[DFT-r2SCAN] amorphous InGaZnO4 (cooled at 270 K/ps), O atom (bonded to 3 In at 2.02 to 2.11 Å), defect-free, quenched sample 6 (remark: such values missed their lab check; a learned potential made the glass): ¹⁷O NMR quadrupolar coupling parameter C_Q = 4.62 MHz, η (EFG) = 0.45